Hg3NBr3 [Pm], using the Hg3NI3 cell parameters by HSE06 hybrid DFT (remark: doubtful: two programs disagree under PBEsol) → d_avg (Br site to first-shell neighbours) 2.970 angstrom
Cs2CuAuBr6 [I4/mmm] by HSE06 hybrid DFT (remark: doubtful: two programs disagree under PBEsol) → d_avg (Br site to first-shell neighbours) 2.400 angstrom